Formula & Space group & System & Method & Remark & Result \\
\hline
Pb3GeO5 & P21 & Sb on Ge's site & DD-RSH-CAM & - & (+1/-1) level relative to the valence band maximum 2.86 eV; (+1/-1) level's depth below the conduction band minimum 1.09 eV \\
BiSbTe$_3$ & P2/m & antimony self-interstitial & HSE06 & - & (+3/+1) level relative to the valence band maximum 0.52 eV; (+3/+1) level's depth below the conduction band minimum 0.12 eV \\
Y$_3$CuO$_6$ & P$\bar{1}$ & hafnium atom occupying an yttrium lattice site, position 1a, x/a = 0, y/b = 0, z/c = 0 & HSE06 & further charges may be stable & (+1/0) level relative to the valence band maximum 1.17 eV; donor ionization energy (+1/0) 1.09 eV \\
orthorhombic LaScO3 & Pnma & Sc vacancy & r2SCAN with HSE06 band edges & - & (+3/+2) level relative to the valence band maximum 0.56 eV; (+3/+2) level's depth below the conduction band minimum 5.28 eV; (+2/+1) level relative to the valence band maximum 0.82 eV; (+2/+1) level's depth below the conduction band minimum 5.02 eV; (+1/-3) level relative to the valence band maximum 1.23 eV; (+1/-3) level's depth below the conduction band minimum 4.62 eV \\
diberyllium carbide & Fm$\bar{3}$m & carbon vacancy & HSE06 & further charges may be stable & (+2/+1) level relative to the valence band maximum 1.56 eV; (+2/+1) level's depth below the conduction band minimum 0.36 eV \\
calcium zinc oxysulfide & P6$_3$mc & europium atom occupying a calcium lattice site & r2SCAN with HSE06 band edges & - & (+1/0) level relative to the valence band maximum 1.93 eV; donor ionization energy (+1/0) 2.11 eV \\
Ho$_2$Si$_4$CN$_6$ & P2$_1$/c & nitrogen-on-silicon antisite defect, site multiplicity 4, Wyckoff letter e, coordinates 0.5 0.52 0.25 & r2SCAN with HSE06 band edges & further charges may be stable; 4f levels left out & (+1/0) level relative to the valence band maximum 2.25 eV; donor ionization energy (+1/0) 2.17 eV; acceptor ionization energy (0/-1) 2.47 eV; (0/-1) level's depth below the conduction band minimum 1.95 eV \\
SrCu2GeSe4 & Ama2 & Cu on Ge's site & HSE06 & - & acceptor ionization energy (0/-1) 0.27 eV; (0/-1) level's depth below the conduction band minimum 1.43 eV; (-1/-2) level relative to the valence band maximum 0.77 eV; (-1/-2) level's depth below the conduction band minimum 0.93 eV; (-2/-3) level relative to the valence band maximum 1.56 eV; (-2/-3) level's depth below the conduction band minimum 0.14 eV \\
Ti$_3$GeO$_8$ & C222 & titanium self-interstitial & HSE06 & - & (+4/+3) level relative to the valence band maximum 3.29 eV; (+4/+3) level's depth below the conduction band minimum 0.67 eV; (+3/+2) level relative to the valence band maximum 3.65 eV; (+3/+2) level's depth below the conduction band minimum 0.32 eV \\
InTa(PO$_4$)$_2$(SO$_4$) & Cc & titanium atom occupying a tantalum lattice site & HSE06 & further charges may be stable & acceptor ionization energy (0/-1) 0.87 eV; (0/-1) level's depth below the conduction band minimum 4.17 eV; (-1/-2) level relative to the valence band maximum 4.35 eV; (-1/-2) level's depth below the conduction band minimum 0.70 eV \\
InAl$_2$P$_3$ & Cc & phosphorus-on-aluminum antisite defect, position 4a, x/a = 0.0, y/b = 0.42, z/c = 1 & r2SCAN with HSE06 band edges & - & (+2/+1) level relative to the valence band maximum 1.24 eV; (+2/+1) level's depth below the conduction band minimum 1.08 eV; (+1/0) level relative to the valence band maximum 1.48 eV; donor ionization energy (+1/0) 0.84 eV; acceptor ionization energy (0/-1) 2.16 eV; (0/-1) level's depth below the conduction band minimum 0.16 eV \\
α-neodymium metaborate & - & germanium atom occupying a boron lattice site, Wyckoff site 8f, x = 0.23, y = 0.43, z = 0.08 & HSE06 & 4f levels left out & (+1/-1) level relative to the valence band maximum 3.55 eV; (+1/-1) level's depth below the conduction band minimum 3.83 eV \\
stannite CuZn2GaSe4 & I-42m & Cu on Zn's site & DD-RSH-CAM & - & acceptor ionization energy (0/-1) 1.15 eV; (0/-1) level's depth below the conduction band minimum 1.28 eV \\
Cu$_2$Al$_2$Te$_3$Se & C2 & fluorine atom occupying a selenium lattice site & r2SCAN+rVV10 with HSE06 band edges & - & (+1/-1) level relative to the valence band maximum 1.23 eV; (+1/-1) level's depth below the conduction band minimum 0.82 eV \\
MgHg$_2$CdTe$_4$ & I$\bar{4}$2m & indium atom occupying a cadmium lattice site & HSE06 & - & (+1/0) level relative to the valence band maximum 1.11 eV; donor ionization energy (+1/0) 0.00 eV \\
CaYCuTeSe2 & Cmcm & Te vacancy & r2SCAN+rVV10 with HSE06 band edges & further charges may be stable & (+2/0) level relative to the valence band maximum 0.41 eV; (+2/0) level's depth below the conduction band minimum 1.05 eV \\